formula, symmetry, functional, result, experiment
chalcopyrite ZnSnAs2, No. 122, r2SCANh, T_Debye 292 K, Debye temperature = 270 K (from elastic constants)
beta-Ga2O3, C2/m, B3LYP, formation energy per atom -2.00 eV/atom, "formation enthalpy = -1089.1 kJ/mol (β, monoclinic)"